{"compound": "Ac₄S₄SeTe", "space_group": "P2/m", "system": "gap: HSE06, wavelength: 589, thickness: 500", "method": "r²SCAN with spin-orbit coupling, by independent particles and with the shift to HSE06's gap, where absorption reaches 1 per μm", "remark": "0.41 eV above the gap", "photon energy at which absorption reaches 1 per μm with spin-orbit coupling [eV]": 3.46}